Calculated properties

r2SCAN+SOC run on tetragonal InAgCa2 [P4/mmm] finished: E_f = -0.42 eV atom⁻¹
HSE06 run on monoclinic Ga2Na2SeTe3 [C2] finished: E_f = -0.78 eV atom⁻¹
PBEsol run on monoclinic BiInS [P21/m] (remark: without LO-TO splitting) finished: ω_max(Γ) = 281 1/cm
PBEsol run on Ba2SrAl2As4 [C2/m] finished: arithmetic mean of the Voigt and Reuss shear moduli = 24.27 GPa, VRH Young's modulus = 60.97 GPa, VRH Poisson's ratio = 0.256, aggregate compressional wave velocity VP = 3.912 km s⁻¹, shear sound speed (polycrystalline) = 2.240 km s⁻¹, Debye temperature from elastic constants = 246.1 K
HLE17 run on trigonal Zn2SSe [P3m1], +0.75% uniaxial strain along [0001] finished: theoretical bandgap energy = 2.49 eV
PBEsol run on rhombohedral BaRbF3 [R3c] (remark: without LO-TO splitting) finished: ω_max(Γ) = 360 1/cm
LAK run on BaAgSb [P63/mmc] finished: theoretical lowest direct bandgap = 0.835 eV
HSE06 run on monoclinic Sn2Si3Ge3 [Pm] finished: theoretical lowest direct bandgap = 0.620 eV
PBEsol run on tetragonal Al2GaInP4 [P-42m] finished: atomic volume = 21.5 Å^3/atom
rVV10 run on monoclinic ZrHfS4 [P2/m], -2% uniaxial strain along [010] (remark: without LO-TO splitting) finished: ω_max(Γ) = 332 1/cm
PET-OMAD-S (machine-learned potential) run on CaZnGe [P4/nmm] finished: atomic volume = 20.3 Å^3/atom
r2SCAN run on tetragonal GdSeF [P4/nmm] finished: total magnetic moment per atom = 2.33 Bohr magnetons per atom
PBEsol run on monoclinic Cd4BeMgSe2Te4 [C2] finished: electron band mass = 0.10 m_0
HSE06 run on orthorhombic MoW2Ta [Immm] finished: shear sound speed (polycrystalline) = 2.803 km s⁻¹, Debye temperature from elastic constants = 369.0 K
r2SCAN+D3(BJ) run on trigonal SnW3S7Se [P3m1] finished: E_f = -0.69 eV atom⁻¹
WC run on tetragonal Co2NbTaSi2 [P-4m2], +0.75% biaxial strain in the (001) plane finished: theoretical lowest direct bandgap = 1.248 eV